DFT results

Q: What does B2GP-PLYP-D3(BJ)//ωB97X-D3(BJ) give for the gas-phase dissociative ionization e⁻ + C2F5COF → CF3CFCFO + F⁺ + 2 e⁻ (parent molecule: pentafluoropropionyl fluoride) (remark: this method's mean absolute error is over its lab check's limit)?
A: The thermodynamic threshold (T = 0 K) is 21.89 eV.

Task: estimate the ωB97M-V//ωB97X-D3(BJ) result for the gas-phase DEA reaction ReO3H + e⁻ → ReO2H + O⁻ (remark: not checked against measurements; a ground state's spin is unsure).
Answer: thermodynamic threshold (T = 0 K) 5.01 eV

Q: What does B2GP-PLYP-D3(BJ)//ωB97X-D3(BJ) give for dissociative electron attachment to gas-phase CF2Br2 yielding CFBr2⁻ + F (remark: not checked against measurements)?
A: The thermodynamic threshold (T = 0 K) is 2.46 eV.

Q: What does B2GP-PLYP-D3(BJ)//ωB97X-D3(BJ) give for the gas-phase DEA reaction CH3CHFCH3 + e⁻ → CH3CHFCH2 + H⁻ (parent molecule: 2-fluoropropane) (remark: not checked against measurements)?
A: The thermodynamic threshold (T = 0 K) is 3.78 eV.